## reaction [In(H2O)6]³⁺ + C2H3O2⁻ ⇌ [In(C2H3O2)(H2O)5]²⁺ + H2O in aqueous solution, ligand, in any protonation state: acetate
r2SCAN-D4/SMD//B3LYP-D4 with 12 explicit outer waters results
remark: the same calculation in ωB97M-V/SMD missed its lab check; the method's mean absolute error on like measurements is 1.9 log units
lg K for complex formation at 25 °C: 5.1

## body-centered cubic W, Co_W center
PBEsol results
remark: this method missed its lab check
formation energy relative to the unstrained crystal at -1.5% hydrostatic volume strain: -124 meV
formation energy relative to the unstrained crystal at +1.5% hydrostatic volume strain: 114 meV
strain-induced change in formation energy, (110) biaxial strain of -2%: -229 meV
strain-induced change in formation energy, (110) biaxial strain of +2%: 146 meV
formation energy change ΔE_form (uniaxial stress ∥ [100], -1% strain): -44 meV
formation energy change ΔE_form (uniaxial stress ∥ [100], +1% strain): 28 meV

## clean Cu(111), C atom (bonded to O and W, and to Cu of the surface; one of 2 alike) of intact adsorbed W(CO)6, surface concentration Γ = 1.14 nm⁻²
r2SCAN on r2SCAN+rVV10 geometries results
remark: at best metastable, as a reacted form is lower
C Bader charge (ground state): 0.68 e
C Bader charge (core-hole state, incl. hole charge): -0.03 e
ΔN_Bader of the adsorbate (core-hole state minus ground state, overestimates charge transfer): 1.10

## bare Co(0001), ordered monolayer of the amine C12H27N (R-NH2 → RNH2*, R = dodecyl), 4.76 molecules per nm², 1 per cell
BEEF-vdW on rev-vdW-DF2 geometries results
remark: not checked against measurements
per-molecule reaction energy ΔE_r (from the uncoated surface and gaseous reactant, ΔE_r < 0 favorable): -1.15 eV
bare-surface work function Φ_0: 5.14 eV

## a-ZrSiO4, reaction Zr-O + H2O → Zr-OH + H-O of one molecule with one Zr-O bond, reaction at one typical 2.23 Å bond, where the attacked Zr has 7 O ligands and the departing O binds 4 Zr at 97°, 109° and 140° to that bond
r2SCAN+rVV10 results
remark: a learned potential made the glass; other bonds change too
ZPE correction to the energy of the unreacted molecule next to the bond (relative to the free gas and bare glass): 0.13 eV

## aqueous cleavage of the P-O bond of PO(OH)2-OPO(OH)2 (a cluster model of phosphosilicate glass) by HF with H3O⁺, reactants plus 3 explicit H2O, preformed etchant complex conc. 1 M, associative mechanism
r2SCAN-D4/SMD//B3LYP-D4 results
remark: this method missed its lab check; the change with temperature is unreliable
common logarithm of the transition-state theory (TST) rate per bond per second with 1 molar pre-associated etchant at 80 °C: 2.2

## gaseous SeO2⁻, doublet, anion of: selenium dioxide
ωB97X-D3(BJ) results
harm. freq. (mode 1/3, ascending): 350 cm^-1
harm. freq. (mode 2/3, ascending): 888 cm^-1
harm. freq. (mode 3/3, ascending): 896 cm^-1

## diamond cubic Si (#227), O_i–Pt_Si complex, charge -1, Cs symmetry, local vibrational mode: the highest of 2, an asymmetric Si-O-Si stretch
r2SCAN results
kinetic energy distribution (KED) fraction for the O atom in the defect: 0.81
fraction of the mode's kinetic energy on a Si atom 1.61 Å from the defect's O atom: 0.11
fraction of the mode's kinetic energy on a Si atom 1.62 Å from the defect's O atom: 0.08
angle of the mode eigenvector to a ⟨111⟩ axis at the defect's oxygen atom: 1 degrees

## [Zn(H2O)6]²⁺ + NO3⁻ = [Zn(NO3)(H2O)5]⁺ + H2O (aqueous), ligand, in any protonation state: nitrate
ωB97M-V/SMD//B3LYP-D4 with 12 explicit outer waters plus a DLPNO-CCSD(T) correction found without them results
remark: the same calculation in ωB97M-V/SMD missed its lab check; the method's mean absolute error on like measurements is 2.3 log units
lg K for complex formation at 25 °C: 1.0

## amorphous InGaZnO4, Zn atom (bonded to 4 O; 3.78 Å from the defect) at an O vacancy (charge +2; the missing O was bonded to 1 Ga and 3 Zn; nearest metals Zn at 2.1 Å, Zn at 2.6 Å, Zn at 2.7 Å, Ga at 2.9 Å and In at 3.5 Å)
r2SCAN results
remark: such values missed their lab check; a learned potential made the glass
⁶⁷Zn quadrupole coupling C_Q (eQV_zz/h): 30.7 MHz
electric-field-gradient (EFG) asymmetry η: 0.40

## hexagonal TaN (#187), WC-type phase, stretched in the [0001] direction under uniaxial stress conditions
r2SCAN results
remark: past the first instability in r2SCAN
lowest phonon frequency at 17.5% tensile strain (small-supercell wavevectors, translational modes excluded, negative if imaginary): -6.40 THz
lowest phonon frequency at 27.5% tensile strain (small-supercell wavevectors, translational modes excluded, negative if imaginary): -14.30 THz

## BHF2(ads) → BHF(ads) + F(ads) on the Mo(321) surface
harmonic transition-state theory on rev-vdW-DF2 results
remark: this method missed its lab check on barriers
decadic logarithm of the forward rate coefficient in s⁻¹ at 200 °C: 11.5
decadic logarithm of the forward rate coefficient in s⁻¹ at 300 °C: 11.7
decadic logarithm of the forward rate coefficient in s⁻¹ at 400 °C: 11.9
log10(k_rev/s⁻¹) at 300 °C, per site at unit coverages: 2.9
log10 of the reactive sticking coefficient at 300 °C: 0.0